When the Ag_i defect in alpha-quartz SiO2 (ground-state configuration in each charge state) is calculated with DD-r2SCAN (remark: a doubtful state; not checked against measurements), the min eig(P_ij), elastic dipole tensor, q = -1, E_F − E_VBM = 0 (positive for expansion) is 6.6 eV, the second-largest principal value of the elastic dipole tensor P_ij at q = -1 with the Fermi level at the valence band edge (positive sign for expansion) is 8.3 eV and the largest elastic dipole eigenvalue at charge -1, Fermi energy at the valence-band maximum (positive if the lattice expands) is 17.3 eV. We ran PBEsol on the In_i defect in monoclinic HfO2 [P2_1/c, #14] (lowest-energy structure on the migration pathway) (remark: a rival form or path lies close; not checked against measurements) and found that its min eig(P_ij), elastic dipole tensor, q = +3, E_F − E_VBM = 0 (positive for expansion) is 5.0 eV, its second-largest principal value of the elastic dipole tensor P_ij at q = +3 with the Fermi level at the valence band edge (positive sign for expansion) is 18.0 eV and its largest elastic dipole eigenvalue at charge +3, Fermi energy at the valence-band maximum (positive if the lattice expands) is 28.0 eV.